Calculated properties

## Cl6 Mg1 V2 (C2/m, #12), freestanding sheet, 2 layers
HSE06+D3(BJ) results
remark: not the ground state
largest local magnetic moment (spin contribution): 2.643 μ_B

## (0001) As1 Fe3 surface (P63/mmc, #194), 10.5 Å film
r²SCAN results
near-Fermi-level density of states (DOS, window half-width ≈ 0.2 eV): 0.670 states/eV per atom
degree of spin polarisation around EF: -45.63 %
largest local magnetic moment (spin contribution): 2.947 μ_B

## (110) Cr3 Pd2 surface (I4/mmm, #139), 5.9 Å film
r²SCAN+SOC results
remark: doubtful
magnetic moment: 1.93 μB per atom

## Y3Se2 (R-3c)
PET-OMat-S (machine-learned potential) results
formation energy from the elements: -1.32 eV atom⁻¹

## zinc-blende ZnO, Ag incorporated on the Zn sublattice (Ag_Zn), 1 in 16
r²SCAN+rVV10 results
substitutional energy: 4.22 eV

## Fe1 Ir4 Ru1 (Pmmm, #47), neutral vacancy on the Fe sublattice (V_Fe), 36-atom cell, from the pure elements
GGA-PBEsol results
formation energy E_f: 2.32 eV

## (11-20) Mo3 Ta1 Ti2 surface (P3m1, #156), 4.5 Å film
HSEsol results
E_vac − EF: 4.65 eV

## Ir1 V7 (Im-3m, #229)
HISS results
calculated band gap: 0.00 eV

## Ge1 Mn3 (I4/mmm, #139), neutral vacancy on the Mn sublattice (V_Mn) (site 2 of 2), 32-atom cell
r²SCAN results
near-Fermi-level density of states (DOS, window half-width ≈ 0.4 eV): 0.588 states/eV per atom
degree of spin polarisation around EF: -21.51 %
total magnetization of the cell: 9.576 μ_B
largest local magnetic moment (spin contribution): 3.769 μ_B

## ZrPtSi2 (Cmcm)
MS-B86bl results
remark: doubtful: it includes the strain energy of another functional's geometry
formation energy from the elements: -0.85 eV atom⁻¹

## Cl6 Li1 Na2 Tl1 (R3, #146), neutral vacancy on the Na sublattice (V_Na) (site 2 of 2), 40-atom cell, from the pure elements
r²SCAN+D3(BJ)-ATM results
remark: doubtful: it includes the strain energy of another functional's geometry
formation energy E_f: 5.60 eV

## Cu4 K1 S3 (P4/mmm, #123), Y incorporated on the K sublattice (Y_K), 1 in 4
r²SCAN results
near-Fermi-level density of states (DOS, window half-width ≈ 0.4 eV): 0.340 states/eV per atom

## Zr3S (Cmcm), (010) surface, 15.0 Å film
HSE results
remark: doubtful: it includes the strain energy of another functional's geometry
surface energy σ: 1.95 J/m²

## Mg6 O8 Ti1 (Fm-3m, #225), Ga incorporated on the Mg sublattice (Ga_Mg), 16.7% Ga
ωB97X results
remark: doubtful
calculated largest spacing between adjacent energy levels near the Fermi level: 6.562 eV

## Mn4VFeGe2N2 (I422)
BEEF-vdW results
remark: doubtful
near-Fermi-level density of states (DOS, window half-width ≈ 0.4 eV): 0.833 states/eV per atom
degree of spin polarisation around EF: -22.34 %

## In3 Ni1 Rh2 Y3 (P31m, #157), Lu incorporated on the Y sublattice (Lu_Y), 1 in 9
BEEF-vdW results
near-Fermi-level density of states (DOS, window half-width ≈ 0.4 eV): 0.652 states/eV per atom

## Co2 Ir1 Mn3 Si6 (C2/m, #12)
optB88-vdW results
near-Fermi-level density of states (DOS, window half-width ≈ 0.4 eV): 0.398 states/eV per atom

## (10-10) N3 Na1 surface (R-3m, #166), 5.3 Å film
HSE results
calculated lowest direct band-gap energy E_dir: 2.932 eV

## (11-20) Cu3 Ga2 Hf2 Ni1 surface (P3m1, #156), 10.3 Å film
r²SCAN+rVV10 results
surface energy σ: 2.26 J/m²

## (100) Ge2 W1 Zr2 surface (P4/mbm, #127), 6.8 Å film
WC results
near-Fermi-level density of states (DOS, window half-width ≈ 0.2 eV): 0.935 states/eV per atom

## (110) Ni1 Ru1 Y2 surface (P4/mmm, #123), 4.7 Å film
r²SCAN results
E_vac − EF: 3.28 eV

## SrCuNiP2 (I-4m2), Ag substituting for Ni, 1 in 5
HSE results
substitutional energy: 0.85 eV

## GaAlP2 (R-3m), (11-20) surface, 7.7 Å film
HISS+SOC results
conduction band minimum below the vacuum level: 4.08 eV

## BaAg2 (P6/mmm), (11-20) surface, 7.2 Å film
r²SCAN+SOC results
remark: doubtful: it includes the strain energy of another functional's geometry
surface energy σ: 0.67 J/m²